With HISS, we obtain for IMgSbSe<sub>2</sub> (#12) (-0.8% uniaxial strain along [100]) a computed direct band gap of 2.177 eV. With DFT-PBEsol, we obtain for CaAuAs (P63mc) an elastic constant C<sub>44</sub> of 28.87 GPa, a ν<sub>VRH</sub> of 0.280, an aggregate compressional wave velocity V<sub>P</sub> of 3.680 km/s, a shear sound speed (polycrystalline) of 2.035 km/s and an elastic Debye temperature θ<sub>D</sub> of 242.2 K.